First-principles data

* single Co adatom on Au-substituted Cu(111) (Au in 1/4 of the top layer): transition-state theory on PBEsol with r2SCAN+rVV10's prefactor (remark: not checked against measurements; the added element's arrangement is assumed) hopping rate per path in the easiest direction at 25 °C 8.3e+06 s⁻¹, hopping rate per path in the easiest direction at 100 °C 9.9e+07 s⁻¹, hopping rate per path in the easiest direction at 250 °C 1.7e+09 s⁻¹, hopping rate per path in the easiest direction at 400 °C 8.2e+09 s⁻¹